First-principles data

According to rev-vdW-DF2//r2SCAN+rVV10, the reaction Hf* + 4 F* + 4 HCl(g) → Hf vacancy + HfCl4(g) + 4 HF(g) at a top Hf atom (originally bonded to 6 F) on HfF$_{4}$($\bar{1}$11) facet (1.78 nm² cell) (remark: r2SCAN+rVV10 missed its lab check on which materials etch) has a ΔE$_{overall}$ per atom removed of 3.18 eV.

At the r2SCAN meta-GGA level, an In atom (bonded to 6 O; 3.97 Å from the defect) at an O vacancy holding one H (charge +1; as H on metal; the missing O was bonded to 2 In and 1 Ga; nearest metals In at 1.8 Å, In at 2.2 Å, Ga at 2.8 Å, In at 3.2 Å and In at 3.6 Å) in a-InGaZnO (In:Ga:Zn = 10:1:1) (remark: not checked against measurements; a learned potential made the glass; without the cell's charged background, about 0.2 eV higher per unit of positive charge; with the core hole its sign may differ) shows a ΔE$_{B}$(In 1s, initial state) with respect to the pristine-film In average of 0.30 eV and an In 1s BE shift (initial state only, same atom, defective minus pristine) of 0.13 eV.

At the PBEsol on HSE06 geometries level, an Ag substitutional on Si in β-silicon nitride (charge +1, spin 2, about Cs symmetry, nucleus: Si with 4 N at 1.71 to 1.76 Å, 1.76 Å from the atom with the most spin, the higher in axial coupling's size of 2 such) (remark: the ground state is unsure) shows a net unpaired spin inside the atomic Voronoi polyhedron of 0.011 electrons.

According to r2SCAN+rVV10, Ho-substituted m-phase HfO$_{2}$ (P21/c) with a Ho cation fraction of 6.25% and a compensating O-vacancy fraction of 1.56% (stress-free, one quasi-random Hf30Ho2O63 cell) has an effective coordination number of holmium of 6.8, an average bond distance of Ho to its bonded neighbors of 2.264 Å, an effective coordination number of hafnium of 6.6, an average bond distance of Hf to its bonded neighbors of 2.123 Å, an effective coordination number of oxygen of 3.4 and an average bond distance of O to its bonded neighbors of 2.129 Å.

According to r2SCAN+rVV10//rev-vdW-DF2, the surface reaction TiCl$_{4}$* + SiCl$_{3}$* → TiCl$_{3}$* + SiCl$_{4}$* on the mixed Si/Ti-terminated C54-TiSi$_{2}$(131) surface (axes a < b < c) (remark: this method puts whole depositions too far uphill) has an energy of reaction with all species adsorbed separately of 1.36 eV.

According to r2SCAN meta-GGA, an In atom (with a share of the trapped electrons; neighbours O at 2.07, 2.18, 2.34 and 2.47 Å; nearest metal Ga at 2.64 Å; 1.81 Å from the defect) at an O vacancy (charge 0; the missing O was bonded to 1 In, 1 Ga and 1 Zn; nearest metals Ga at 1.5 Å, In at 1.8 Å, Zn at 2.5 Å, Ga at 3.3 Å and Ga at 3.5 Å) in a-InGaZnO (In:Ga:Zn = 1:4:1) (remark: not checked against measurements; a learned potential made the glass; with the core hole its sign may differ) has a ΔE$_{B}$(In 1s, initial state) with respect to the pristine-film In average of -0.02 eV and an In 1s BE shift (initial state only, same atom, defective minus pristine) of 0.06 eV.

According to LAK on r2SCAN geometries, an In atom (with a share of the trapped electrons; neighbours O at 2.14, 2.16, 2.24 and 2.30 Å; nearest metal In at 2.91 Å; 1.85 Å from the defect) at an O vacancy with one H 3.4 Å away (charge -1; as H on metal; the missing O was bonded to 2 In, 1 Ga and 1 Zn; the metals nearest to the vacant site are In at 1.9 Å, In at 1.9 Å, In at 2.5 Å, Zn at 2.5 Å and Ga at 3.3 Å) in a-InGaZnO (In:Ga:Zn = 3:1:1) (remark: such values missed their lab check, which had only other elements; a learned potential made the glass; metals trap two of the electrons, and in HSE06 such forms are almost never as stable as charge +1; the sign means little, as η is near 1) has a ¹¹⁵In quadrupolar coupling constant C_Q of -202 MHz and a quadrupolar asymmetry parameter η$_{Q}$ of 0.99.

At the DD-RSH-CAM level, interstitial Ti in wurtzite BeO (P63mc) (remark: the guest may have taken a host atom's site) shows a closest titanium–oxygen distance, charge state +3 of 1.79 Å, a closest titanium–oxygen distance, charge state +2 of 1.90 Å and a closest titanium–oxygen distance, charge state 0 of 1.97 Å.